Calculated properties

## H-covered Si(111) with one adatom bound to each topmost Si, etch step (*Si)Si(OH)3 + HF(g) → *SiH + SiF(OH)3(g) (HF breaking the last Si-Si back bond), 1.15 nm² cell
RPBE//r2SCAN+rVV10 results
remark: r2SCAN+rVV10 missed its lab check on barriers
activation barrier (from the adsorbed state): 1.65 eV
transition-state energy (relative to the separated reactants): 1.37 eV
reverse barrier (from the adsorbed products): 2.73 eV